{"formula": "TaNb3Mo2C3", "sg": "P3m1", "xc": "DFT (r2SCAN)", "near-Fermi-level density of states (DOS, window half-width ≈ 0.2 eV) [states/eV per atom]": 0.384}
{"formula": "GaHg", "sg": "P213", "case": "on the lattice of AgHg", "xc": "rev-vdW-DF2", "near-Fermi-level density of states (DOS, window half-width ≈ 0.2 eV) [states/eV per atom]": 0.410}
{"formula": "Ge2SbGaTe5", "sg": "P3m1", "xc": "rev-vdW-DF2", "near-Fermi-level density of states (DOS, window half-width ≈ 0.2 eV) [states/eV per atom]": 0.305}
{"formula": "PtNiTe2", "sg": "R3m", "case": "+1% biaxial strain in the (0001) plane", "xc": "PBE+D3(BJ)", "near-Fermi-level density of states (DOS, window half-width ≈ 0.2 eV) [states/eV per atom]": 0.527, "⟨vF⟩ [10⁵ m/s]": 6.898, "strain energy [meV per atom]": 1.999, "average in-plane stress (tensile positive) [GPa]": 1.536}
{"formula": "Pt2PdNiSi4", "sg": "Pm", "xc": "DFT (PBE)", "near-Fermi-level density of states (DOS, window half-width ≈ 0.2 eV) [states/eV per atom]": 0.258}
{"formula": "HfVO4", "sg": "R-3m", "case": "on the lattice of HfSnO4", "xc": "DFT (PBEsol)", "near-Fermi-level density of states (DOS, window half-width ≈ 0.2 eV) [states/eV per atom]": 0.542, "spin polarisation in the vicinity of the Fermi level [%]": 100, "maximum site-projected spin moment [Bohr magnetons]": 1.149}
{"formula": "body-centered cubic Ta", "xc": "DFT (r2SCAN)", "near-Fermi-level density of states (DOS, window half-width ≈ 0.2 eV) [states/eV per atom]": 1.305, "⟨vF⟩ [10⁵ m/s]": 5.956}
{"formula": "HfTaC2", "sg": "R-3m", "xc": "DFT-LDA", "near-Fermi-level density of states (DOS, window half-width ≈ 0.2 eV) [states/eV per atom]": 0.288, "⟨vF⟩ [10⁵ m/s]": 7.198}
{"formula": "Nb2Se5", "sg": "I4/mmm", "xc": "DFT (PBE)", "near-Fermi-level density of states (DOS, window half-width ≈ 0.2 eV) [states/eV per atom]": 0.546}
{"formula": "Au2Al", "sg": "P63/mmc", "xc": "DFT (r2SCAN)", "near-Fermi-level density of states (DOS, window half-width ≈ 0.2 eV) [states/eV per atom]": 0.219}
{"formula": "HfZrCN", "sg": "P3m1", "case": "-2.4% uniaxial strain along [1-100]", "xc": "DFT (PBEsol)", "near-Fermi-level density of states (DOS, window half-width ≈ 0.2 eV) [states/eV per atom]": 0.307, "⟨vF⟩ [10⁵ m/s]": 5.232, "strain energy [meV per atom]": 9.445, "tension-positive uniaxial stress [GPa]": -10.27}
{"formula": "RuIr2", "sg": "Amm2", "xc": "MS2", "near-Fermi-level density of states (DOS, window half-width ≈ 0.2 eV) [states/eV per atom]": 0.985}
{"formula": "Ni4In", "sg": "P-6m2", "case": "on the lattice of Cu4In", "xc": "DFT (r2SCAN)", "near-Fermi-level density of states (DOS, window half-width ≈ 0.2 eV) [states/eV per atom]": 1.439, "spin polarisation in the vicinity of the Fermi level [%]": -70.05, "maximum site-projected spin moment [Bohr magnetons]": 0.932}
{"formula": "HfTiN2", "sg": "P-6m2", "xc": "DFT-LDA", "near-Fermi-level density of states (DOS, window half-width ≈ 0.2 eV) [states/eV per atom]": 0.283}
{"formula": "LiMg3", "sg": "Fm-3m", "xc": "AM05", "near-Fermi-level density of states (DOS, window half-width ≈ 0.2 eV) [states/eV per atom]": 0.310, "⟨vF⟩ [10⁵ m/s]": 10.38}
{"formula": "NbWIr6", "sg": "P-6m2", "case": "+1% uniaxial strain along [0001]", "xc": "revPBE", "near-Fermi-level density of states (DOS, window half-width ≈ 0.2 eV) [states/eV per atom]": 0.461}
{"formula": "Al3N2As", "sg": "P3m1", "xc": "DFT (PBEsol)", "near-Fermi-level density of states (DOS, window half-width ≈ 0.2 eV) [states/eV per atom]": 0.205, "shear modulus (VRH average) [GPa]": 42.41, "Hill-averaged Young's modulus [GPa]": 114.2, "elastic modulus C11 [GPa]": 191.8, "elastic modulus C12 [GPa]": 61.01, "elastic modulus C13 [GPa]": 93.83}
{"formula": "TiNbAl4", "sg": "Amm2", "xc": "PW91", "near-Fermi-level density of states (DOS, window half-width ≈ 0.2 eV) [states/eV per atom]": 0.640}
{"formula": "CsCl-type LiAu", "xc": "DFT (PBEsol)", "near-Fermi-level density of states (DOS, window half-width ≈ 0.2 eV) [states/eV per atom]": 0.246, "⟨vF⟩ [10⁵ m/s]": 11.09}
{"formula": "BeCo3O4", "sg": "I-42m", "xc": "DFT (PBEsol)", "remark": "not the ground state; doubtful", "near-Fermi-level density of states (DOS, window half-width ≈ 0.2 eV) [states/eV per atom]": 0.780, "spin polarisation in the vicinity of the Fermi level [%]": -6.46, "maximum site-projected spin moment [Bohr magnetons]": 2.076}
{"formula": "VMnNiSi", "sg": "F-43m", "case": "at 16 GPa", "xc": "DFT (PBE)", "near-Fermi-level density of states (DOS, window half-width ≈ 0.2 eV) [states/eV per atom]": 0.954, "⟨vF⟩ [10⁵ m/s]": 1.766, "spin polarisation in the vicinity of the Fermi level [%]": 13.49, "maximum site-projected spin moment [Bohr magnetons]": 0.550}
{"formula": "Nb2Mo2Se5S", "sg": "Pm", "case": "+0.8% biaxial strain in the (001) plane", "xc": "GFN1-xTB (tight binding)", "near-Fermi-level density of states (DOS, window half-width ≈ 0.2 eV) [states/eV per atom]": 0.496, "strain energy [meV per atom]": 0.986, "average in-plane stress (tensile positive) [GPa]": 0.898}
{"formula": "AgIn", "sg": "P-6m2", "case": "+1% biaxial strain in the (11-20) plane", "xc": "DFT (PBEsol)", "near-Fermi-level density of states (DOS, window half-width ≈ 0.2 eV) [states/eV per atom]": 0.278, "⟨vF⟩ [10⁵ m/s]": 11.53, "average in-plane stress (tensile positive) [GPa]": 0.135}
{"formula": "WMoC2", "sg": "P63/mmc", "case": "+1.5% biaxial strain in the (0001) plane", "xc": "DFT-LDA", "near-Fermi-level density of states (DOS, window half-width ≈ 0.2 eV) [states/eV per atom]": 0.318}